Within DFT-r2SCAN, rhombohedral CaSe5Y4 in R-3m is found to have a formation enthalpy of -2.07 eV per atom.
Within DFT-r2SCAN, ThCr2Si2-type SrCo2P2 in I4/mmm is found to have a formation enthalpy of -0.85 eV per atom.
tetragonal MgRh5Sc4 in P4/mmm was studied in DFT-r2SCAN, where its formation enthalpy equals -0.99 eV per atom.
triclinic Ba5N6Zr2 in P-1 was studied in DFT-r2SCAN, where its formation enthalpy equals -1.18 eV per atom.
Within DFT-r2SCAN, tetragonal CeFS2Sr in P4/nmm is found to have a formation enthalpy of -2.91 eV per atom.
Within DFT-r2SCAN, HoMn12 in I-4m2 is found to have a formation enthalpy of -0.03 eV per atom.
tetragonal Mo4Nb5Ru in P4/mmm was studied in DFT-r2SCAN, where its formation enthalpy equals -0.18 eV per atom.
Within DFT-r2SCAN, orthorhombic RhSc4Zn3 in Pmmm is found to have a formation enthalpy of -0.56 eV per atom.
monoclinic Ca5FeO6 in C2/m was studied in r2SCAN+U, where its formation enthalpy equals -2.96 eV per atom.
rhombohedral O3PtZn in R-3 was studied in DFT-r2SCAN, where its formation enthalpy equals -1.01 eV per atom.
Within DFT-r2SCAN, monoclinic Cs2F7Ir in C2/c is found to have a formation enthalpy of -2.28 eV per atom.
Zr4BS3 in Cmmm was studied in DFT-r2SCAN, where its formation enthalpy equals -1.55 eV per atom.
monoclinic K2Np3O12V in C2/m was studied in DFT-r2SCAN, where its formation enthalpy equals -2.80 eV per atom.
Within DFT-r2SCAN, monoclinic Co2RhS4 in C2/m is found to have a formation enthalpy of -0.48 eV per atom.
monoclinic O8TiZn4Zr in C2/m was studied in DFT-r2SCAN, where its formation enthalpy equals -2.38 eV per atom.
trigonal BaF6FeK in P312 was studied in r2SCAN+U, where its formation enthalpy equals -3.23 eV per atom.
Within DFT-r2SCAN, trigonal Cs2H6LiRu in P-3m1 is found to have a formation enthalpy of -0.30 eV per atom.
Within r2SCAN+rVV10, trigonal Cl6Fr2Pu in P-3m1 is found to have a formation enthalpy of -2.33 eV per atom.
hexagonal Cu5SnU in P6_3/mmc was studied in DFT-r2SCAN, where its formation enthalpy equals -0.10 eV per atom.
Within DFT-r2SCAN, monoclinic BrO3RbU in P2_1/m is found to have a formation enthalpy of -2.84 eV per atom.
Within r2SCAN+rVV10, monoclinic Br5ClTl3 in C2/m is found to have a formation enthalpy of -0.72 eV per atom.
CrF3 in P4/mbm was studied in r2SCAN+U, where its formation enthalpy equals -3.02 eV per atom. In experiments on CrF3 (R-3c), the formation enthalpy is -1174 kJ/mol (298 K).
Within r2SCAN+rVV10, triclinic ClCuI in P-1 is found to have a formation enthalpy of -0.47 eV per atom.
Within DFT-r2SCAN, tetragonal Ru4TaY3 in P4/mmm is found to have a formation enthalpy of -0.38 eV per atom.
cubic Pd3Te in Fm-3m was studied in DFT-r2SCAN, where its formation enthalpy equals -0.22 eV per atom.
Within r2SCAN+rVV10, orthorhombic BeRb2Se4Ti in Fddd is found to have a formation enthalpy of -1.33 eV per atom.
Within r2SCAN+rVV10, C3H5NO2SZn in P212121 is found to have a formation enthalpy of -0.55 eV per atom.
Cs4BaNp3O12 in Im-3m was studied in r2SCAN+U, where its formation enthalpy equals -2.77 eV per atom.
Within DFT-r2SCAN, tetragonal Ge4MgPt3Sr2 in P-4m2 is found to have a formation enthalpy of -0.78 eV per atom.
Within r2SCAN+U, trigonal CaF9Ni2Tl3 in P-3m1 is found to have a formation enthalpy of -2.55 eV per atom.
C8H6O5Zn in C2/c was studied in r2SCAN+rVV10, where its formation enthalpy equals -0.62 eV per atom.
Within r2SCAN+rVV10, triclinic AgBr2Cl5 in P1 is found to have a formation enthalpy of -0.24 eV per atom.